Rb2KInBr4 in P2/m, monoclinic was studied in LAK, where its cell volume per atom equals 39 Å3/atom. MgCaTe2 in P4/mmm, tetragonal was studied in PET-OMAD-S+D3(BJ) (machine-learned potential), where its cell volume per atom equals 27 Å3/atom.